Computed values

compound, space group, system, theory, magnetic moment of Pd in the lowest-energy state [μB], defect relaxation volume in the ground state [Å3], shortest Pd–Ti interatomic distance in the most stable configuration [Å]
Ti, P63/mmc, Pd migration by the interstitial mechanism, DFT (r2SCAN), 0, 16.9, 2.35